Formula, Space group, Case, Functional, Remark, Result
Lu2RhCoC2 (lutetium rhodium cobalt carbide), Pmmm, +1.5% biaxial strain in the (100) plane, DFT (PBEsol), -, distance from lutetium to the furthest atom in its first coordination sphere 2.493 Å; strain along the (100) plane normal -0.509 %
LuAlO3, R3c, -0.8% biaxial strain in the (0001) plane, DFT (PBEsol), doubtful, distance from lutetium to the furthest atom in its first coordination sphere 2.383 Å
LuInGaAlO6, Cm, -1.2% uniaxial strain along [010], DFT (PBE), -, distance from lutetium to the furthest atom in its first coordination sphere 2.432 Å; average strain perpendicular to the loading direction 0.199 %
LuGaPAs, Pmm2, -, DFT (PBEsol), -, distance from lutetium to the furthest atom in its first coordination sphere 2.693 Å